TiMoN2 in Pnnm, orthorhombic by HSE06 hybrid DFT -> electronic DOS in a window of about ±0.2 eV centered on the Fermi energy 0.286 states/eV per atom
ScPd4AlGa2 in P4/mmm, tetragonal by OFR2 -> electronic DOS in a window of about ±0.2 eV centered on the Fermi energy 0.422 states/eV per atom